monoclinic SrCa2V2O8 (space group C2/m)
functional: PBEsol+U
remark: doubtful: it includes the strain energy of another functional's geometry
energy of mixing from Ca3V2O8 and Sr3V2O8 in the C2/m structure: -0.433 meV/atom